Within r²SCAN+rVV10, Au₂Ca₃Sb₂ (C2/m) is found to have an average QTAIM atomic volume of Ca of 14.5 Å³, an average QTAIM atomic volume of Au of 28.8 Å³ and an average QTAIM atomic volume of Sb of 41.1 Å³.
Within r²SCAN, In₂Zr₄CP (P3̄m1) is found to have an average QTAIM atomic volume of Zr of 15.4 Å³, an average QTAIM atomic volume of In of 30.1 Å³, an average QTAIM atomic volume of C of 16.0 Å³ and an average QTAIM atomic volume of P of 21.1 Å³.
Within r²SCAN+rVV10, BiCa₃N (P6₃/mmc) is found to have an average QTAIM atomic volume of Ca of 15.1 Å³, an average QTAIM atomic volume of Bi of 59.5 Å³ and an average QTAIM atomic volume of N of 17.7 Å³.
Sn₄AuNi₂ (R3̄m) was studied in r²SCAN, where its average QTAIM atomic volume of Ni equals 14.4 Å³, its average QTAIM atomic volume of Au equals 23.9 Å³ and its average QTAIM atomic volume of Sn equals 21.3 Å³.
GaZr₂P (P2₁/m) was studied in r²SCAN, where its average QTAIM atomic volume of Zr equals 15.3 Å³, its average QTAIM atomic volume of Ga equals 19.4 Å³ and its average QTAIM atomic volume of P equals 21.1 Å³.
Within r²SCAN, In₃Mg₅K₂ (I4/mmm) is found to have an average QTAIM atomic volume of K of 26.1 Å³, an average QTAIM atomic volume of Mg of 11.1 Å³ and an average QTAIM atomic volume of In of 60.6 Å³.
Within r²SCAN+rVV10, UNa₂Te₃ (C2/m) is found to have an average QTAIM atomic volume of Na of 10.2 Å³, an average QTAIM atomic volume of U of 22.8 Å³ and an average QTAIM atomic volume of Te of 49.3 Å³.
Ti3PdZn4 (P4/mmm) was studied in r²SCAN, where its average QTAIM atomic volume of Ti equals 12.1 Å³, its average QTAIM atomic volume of Pd equals 17.4 Å³ and its average QTAIM atomic volume of Zn equals 16.6 Å³.
Within r²SCAN+rVV10, Ga₂Rb₂P₂S₉ (Pmn2₁) is found to have an average QTAIM atomic volume of Rb of 28.8 Å³, an average QTAIM atomic volume of Ga of 12.4 Å³, an average QTAIM atomic volume of P of 10.2 Å³ and an average QTAIM atomic volume of S of 32.0 Å³.
SnCuFeTi (F4̄3m) was studied in r²SCAN, where its average QTAIM atomic volume of Ti equals 10.8 Å³, its average QTAIM atomic volume of Fe equals 15.0 Å³, its average QTAIM atomic volume of Cu equals 14.1 Å³ and its average QTAIM atomic volume of Sn equals 19.3 Å³.
AgPt₃B (Imm2) was studied in r²SCAN, where its average QTAIM atomic volume of Pt equals 16.8 Å³, its average QTAIM atomic volume of Ag equals 15.3 Å³ and its average QTAIM atomic volume of B equals 5.6 Å³.
Within r²SCAN, VLiSeS (P6₃mc) is found to have an average QTAIM atomic volume of Li of 3.5 Å³, an average QTAIM atomic volume of V of 10.3 Å³, an average QTAIM atomic volume of Se of 26.9 Å³ and an average QTAIM atomic volume of S of 24.7 Å³.
Ba2AuSn (P21/m) was studied in r²SCAN, where its average QTAIM atomic volume of Ba equals 32.2 Å³, its average QTAIM atomic volume of Au equals 39.5 Å³ and its average QTAIM atomic volume of Sn equals 45.0 Å³.
Within r²SCAN, Al₁₂PdY₄ (Im3̄m) is found to have an average QTAIM atomic volume of Y of 16.0 Å³, an average QTAIM atomic volume of Pd of 31.6 Å³ and an average QTAIM atomic volume of Al of 18.8 Å³.
AlNb₃C₂ (P6₃/mmc) was studied in r²SCAN, where its average QTAIM atomic volume of Nb equals 13.5 Å³, its average QTAIM atomic volume of Al equals 17.9 Å³ and its average QTAIM atomic volume of C equals 11.2 Å³.
Zn₉Mg₄Ba (I4/mcm) was studied in r²SCAN, where its average QTAIM atomic volume of Ba equals 28.0 Å³, its average QTAIM atomic volume of Mg equals 6.8 Å³ and its average QTAIM atomic volume of Zn equals 22.4 Å³.
Within r²SCAN+rVV10, HfHSeI (R3m) is found to have an average QTAIM atomic volume of Hf of 12.6 Å³, an average QTAIM atomic volume of H of 6.0 Å³, an average QTAIM atomic volume of Se of 29.7 Å³ and an average QTAIM atomic volume of I of 33.8 Å³.
Cr₂ScBaO₈ (P3̄m1) was studied in r²SCAN+U, where its average QTAIM atomic volume of Ba equals 24.4 Å³, its average QTAIM atomic volume of Sc equals 8.5 Å³, its average QTAIM atomic volume of Cr equals 7.5 Å³ and its average QTAIM atomic volume of O equals 17.2 Å³.
VNi4Pt3 (I4/mmm) was studied in r²SCAN, where its average QTAIM atomic volume of V equals 9.3 Å³, its average QTAIM atomic volume of Ni equals 10.5 Å³ and its average QTAIM atomic volume of Pt equals 16.6 Å³.
Within r²SCAN, SnMn (P6/mmm) is found to have an average QTAIM atomic volume of Mn of 13.7 Å³ and an average QTAIM atomic volume of Sn of 26.5 Å³.
In₂ZnNi₂ (Immm) was studied in r²SCAN, where its average QTAIM atomic volume of Ni equals 14.2 Å³, its average QTAIM atomic volume of Zn equals 13.5 Å³ and its average QTAIM atomic volume of In equals 18.2 Å³.
Within r²SCAN, Ga₂MnTi₂ (P4/mbm) is found to have an average QTAIM atomic volume of Ti of 11.7 Å³, an average QTAIM atomic volume of Mn of 16.5 Å³ and an average QTAIM atomic volume of Ga of 19.6 Å³.
Within r²SCAN, Pd₂Ba₃Ge₄ (C2/m) is found to have an average QTAIM atomic volume of Ba of 28.0 Å³, an average QTAIM atomic volume of Pd of 26.9 Å³ and an average QTAIM atomic volume of Ge of 26.7 Å³.
BiTa3(PO4)6 (R3) was studied in r²SCAN, where its average QTAIM atomic volume of Bi equals 17.4 Å³, its average QTAIM atomic volume of Ta equals 9.0 Å³, its average QTAIM atomic volume of P equals 2.8 Å³ and its average QTAIM atomic volume of O equals 16.7 Å³.